Within r2SCAN, the tetragonal ErPt2Si2 (1 0 0) surface (space group P4/nmm) is found to have an E_vac − E_F of 4.40 eV.
Within r2SCAN, the hexagonal CaPd2Al3 (11-20) surface (space group P6/mmm) is found to have an E_vac − E_F of 4.09 eV.
The (110) surface of Sc6Rh2Al (space group Immm) was studied in r2SCAN, where its E_vac − E_F equals 3.57 eV.
the monoclinic InHf6N3 (2 0 -1) surface (space group P21/m) was studied in PBEsol, where its E_vac − E_F equals 4.12 eV.